{"formula": "CaZr3N3H", "sg": "Pm-3m", "xc": "r2SCAN", "remark": "the magnetic order is undecided", "net magnetic moment μ [μ_B/atom]": 0.13}
{"formula": "Ge23WN32", "sg": "R-3m", "xc": "r2SCAN", "net magnetic moment μ [μ_B/atom]": 0.00}